Computed values

CuAuNiSn2 intermetallic (P3m1, #156)
functional: HISS
volume: 17.4 Å³/atom

cesium mercury zinc selenide CsHgZnSe2 (Cmme, #67)
functional: HSE06
calculated band gap: 0.00 eV

Cd3PbSeTe3 (P3m1, #156), same cell size and shape as Cd3HgSeTe3
functional: GW (G0W0 from HSE06)
calculated band gap: 1.47 eV

chalcopyrite AgInSe2 (I-42d)
functional: HSE06
calculated smallest direct gap: 0.995 eV
observed: band gap = 1.18 eV

RbK2Cu3P2 (R-3m)
functional: PBE0
calculated band gap: 2.84 eV

calcium zinc antimonide Ca2ZnSb2 (C2/m, #12), (010) biaxial strain, ε∥ = +2%, ε⊥ = 0
functional: r²SCAN+SOC
remark: doubtful: the gap is so narrow that the bands may be crossed or inverted
calculated smallest direct gap: 0.208 eV

zirconium platinum germanide ZrPtGe4 (P2/m, #10)
functional: PBEsol
volume: 18.1 Å³/atom

ZrB2C (R-3m)
functional: MACE-MPA-0 (machine-learned potential)
lowest optical phonon at the zone centre (negative if imaginary): -80.89 cm⁻¹

GeO4Pb2 (P2_1/c, #14)
functional: SevenNet-0 (machine-learned potential)
energy of formation: -1.42 eV/atom

BrCl2IMn2 (R3m, #160), uniaxial [0001] strain of -0.5%
functional: r²SCAN+rVV10
mean electron mass: 1.62 m_e

Mn2CrGa3 intermetallic (P4/mmm, #123)
functional: PBEsol+DMFT
remark: not the ground state
largest lasting moment of a d shell in the paramagnet: 3.349 μB
largest instantaneous moment of a d shell: 3.636 μB

Mg2Pb2P3As (C2)
functional: PBEsol+D3
remark: doubtful: the gap is so narrow that the bands may be inverted
hole mass (harmonic mean over directions): 0.096 m_e

copper tin arsenide Cu2SnAs2 (I-42d, #122), same cell size and shape as Cu2GeAs2
functional: r²SCAN
mean distance to the nearest neighbour: 2.358 Å
mean distance from the Sn site to its 4 nearest neighbours: 2.553 Å

Ti3Mo2C2N3 (R3m), at 4 GPa
functional: LDA
density of states within about 0.2 eV of the Fermi level: 0.433 states/eV per atom

ScTi2Cr3 intermetallic (P4/mmm, #123)
functional: PBEsol
remark: doubtful
volume: 15.0 Å³/atom

silver copper fluoride Ag2CuF4 (Cmce, #64), under biaxial strain of +0.5% in the (001) plane
functional: PBEsol
remark: doubtful
mean electron mass: 9.23 m_e

KHF2 (P63/mmc)
functional: SevenNet-0 (machine-learned potential)
energy of formation: -2.29 eV/atom
observed: KHF2 (I4/mcm): formation enthalpy = -219.98 kcal/mol, or -2.3848 eV/atom (298 K)

CSe2 (Pbcn, #60)
functional: rVV10
volume: 28.7 Å³/atom

Na3PuO4 (Fmmm), +1.2% biaxial strain in the (001) plane
functional: r²SCAN
net moment: 0.38 μB/atom

C2H6Cd (P2_1/c, #14), at 0.5 GPa
functional: r²SCAN+D3(BJ)
remark: doubtful
mean electron mass: 0.82 m_e

Ti3WCu2 intermetallic (P4/mmm, #123)
functional: BLYP
calculated band gap: 0.00 eV

S3Sn2Te3Ti (P3m1, #156)
functional: rev-vdW-DF2
energy of formation: -0.51 eV/atom

As2Ga3InP2 (R3m, #160), at 8 GPa
functional: r²SCAN
lattice constant a: 3.881 Å
lattice constant c: 38.43 Å
density: 5.323 g/cm³
mean distance to the nearest neighbour: 2.360 Å
mean distance from the P site to its 4 nearest neighbours: 2.359 Å

RuAl2 intermetallic (Fddd, #70), under biaxial strain of +1% in the (001) plane
functional: r²SCAN
energy relative to the unstrained cell: 3.210 meV/atom
mean in-plane stress, positive in tension: 3.652 GPa